Ba2ZrSe2S2 [I4/mmm]
functional: r²SCAN and r²SCAN+rVV10
static dielectric constant: 31.1

tetragonal Cd2TeS [No. 115]
functional: r²SCAN and r²SCAN+rVV10
electronic permittivity: 6.67
ionic permittivity: 3.49
refractive index: 2.58
birefringence: 0.014
reflectance below the gap: 0.195
electronic polarisability: 18.4 Å³ per formula unit

orthorhombic Ag2BO2F [No. 63], electrons in the conduction band
functional: HSE06 + spin-orbit coupling
Seebeck coefficient at 600 K (doping 1e+18 per cm³): -553 μV/K
Seebeck coefficient at 600 K (doping 1e+19 per cm³): -356 μV/K
Seebeck coefficient at 600 K (doping 1e+20 per cm³): -171 μV/K
Seebeck coefficient at 600 K (doping 1e+21 per cm³): -49 μV/K

rhombohedral YInSe2 [No. 160]
functional: r²SCAN+rVV10 and r²SCAN
electron Frohlich coupling: 1.64
electron polaron binding: 32 meV
electron polaron mass: 0.65 m_e
hole Frohlich coupling: 1.17
hole polaron binding: 23 meV
hole polaron mass: 0.31 m_e

SrCa2As2 [P-3m1], at 600 K
functional: r²SCAN+rVV10
frequency below which heat is carried (50%): 57 cm-1
frequency below which heat is carried (90%): 115 cm-1

monoclinic Sr2Pd2In [No. 15], evaluated at temperature T = 300 K
functional: DFT-r2SCAN
remark: metallic, and in good metals electrons carry most of the heat; the lattice part leaves out scattering by electrons, so may be too high
electronic thermal conductivity by Wiedemann Franz at 300 K: 27 W/(m K)
lattice thermal conductivity (a): 2.2 W/(m K)
lattice thermal conductivity (b): 1.7 W/(m K)
lattice thermal conductivity (c): 2.4 W/(m K)

NiAs-type scandium monotelluride, evaluated at temperature T = 600 K
functional: r²SCAN+rVV10
remark: metallic, and in good metals electrons carry most of the heat; by r2SCAN, their part is 17 W/(m K) at 300 K; the lattice part leaves out scattering by electrons, so may be too high
lattice thermal conductivity: 5.0 W/(m K)
isotopically pure lattice thermal conductivity: 5.0 W/(m K)
lattice thermal conductivity in 100 nm grains: 3.9 W/(m K)
lattice thermal diffusivity: 3.1 mm²/s
isochoric heat capacity: 1.62 MJ/(m³ K)
heat capacity weighted anharmonic linewidth percent of frequency: 2.6

cubic ZnBe3Se4 [No. 215], evaluated at temperature T = 600 K
functional: DFT-r2SCAN
lattice thermal conductivity: 13 W/(m K)
isotopically pure lattice thermal conductivity: 14 W/(m K)
lattice thermal conductivity in 100 nm grains: 7.1 W/(m K)
lattice thermal diffusivity: 6.1 mm²/s
isochoric heat capacity: 2.13 MJ/(m³ K)
heat capacity weighted anharmonic linewidth percent of frequency: 1.4